disordered RuO2 layer on Ru(0001), with 3.8 OH per nm² (a model of ruthenium's native oxide) versus amorphous SiO2 with 4.1 OH per nm², initial uptake of tetrakis(dimethylamido)zirconium with no inhibitor, precursor at 10 Pa by transition-state theory on optB88-vdW//r²SCAN+rVV10 (no better than guessing on published processes) (remark: r2SCAN+rVV10 missed its lab check on sticking probabilities; first steps on ideal surfaces, not a film's selectivity; one patch of a glass that a learned potential made; the slab has a lower form; this approach missed its lab check on selectivity; uptake on SiO2 may be too high; uptake on oxidised Ru may be too high) => log10 of the uptake rate ratio, surface-oxidized Ru versus SiO<sub>2</sub>, 150 °C 0.0, log10 of the uptake rate ratio, surface-oxidized Ru versus SiO<sub>2</sub>, 250 °C 0.0, log10 of the uptake rate ratio, surface-oxidized Ru versus SiO<sub>2</sub>, 350 °C 0.0